Crystal; Space group; System; Functional; Remark; Result
HfTa₂O₇; No. 205; -; r2SCAN+D3(BJ)-ATM; doubtful: it includes the strain energy of another functional's geometry; formation energy from the elements -3.2 eV/atom
ilmenite nickel titanium trioxide; No. 148; +3% uniaxial strain along [1-100]; PBEsol+DMFT; not the ground state; "largest paramagnetic-state d-shell local moment at long times 1.859 Bohr magnetons; maximum equal-time d-shell moment 1.901 Bohr magnetons"
NaAlAsH; No. 186; at 9 GPa; PBEsol+D3(BJ)-ATM; -; volume 15 Å³ per atom
HfV₂Ga₄; No. 139; -; hybrid DFT (HSE06); -; electronic DOS in a window of about ±0.2 eV centered on the Fermi energy 0.275 states/eV per atom
ordered Sn₀.₅Ge₀.₅O; No. 129; +2% uniaxial strain along [100], other dimensions held; hybrid DFT (HSE06); -; calculated minimum direct band gap 2.633 eV
NbAu₄; No. 87; -2.4% uniaxial strain along [001]; hybrid DFT (HSE06); -; calculated energy gap 0.0 eV
TiSn₃S₈; No. 166; -; PET-MAD-S 1.6 (machine-learned potential); without LO-TO splitting; highest phonon wavenumber at q = 0 (without LO–TO splitting) 345 cm-1
CsZn₄BiAs₂; No. 123; +1% uniaxial strain along [001]; hybrid DFT (HSE06); -; volume 26 Å³ per atom
Ti3MoAl2C2; P3m1; -; OFR2; -; volume 13 Å³ per atom
Lu₃ScS₃O₄; No. 38; -; DFT-PBEsol; -; volume 15 Å³ per atom
Sc₃In₃AlN₇; No. 160; -; DFT-PBEsol; without LO-TO splitting; highest phonon wavenumber at q = 0 (without LO–TO splitting) 638 cm-1
ordered Sc₀.₇₅Al₀.₂₅N; No. 221; at 6 GPa; LC-ωPBE; -; calculated energy gap 6.3 eV
Sn₅C; No. 156; -; hybrid DFT (HSE06); -; volume 28 Å³ per atom
KNaMgTe2; I-4m2; -; hybrid DFT (HSE06); -; "mass per unit volume 3.315 g/cm³; mean nearest-neighbour distance 3.126 angstrom; a-axis length 4.728 angstrom; unit cell dimension c 15.31 angstrom; mean Mg-site bond distance (CN = 8) 3.131 angstrom"
Cs₂Mg₃Zr₂S₈; No. 2; -; DFT (r2SCAN); without LO-TO splitting; highest phonon wavenumber at q = 0 (without LO–TO splitting) 393 cm-1
C5N4; R3c; -; PBEsol+D3(BJ); -; volume 14 Å³ per atom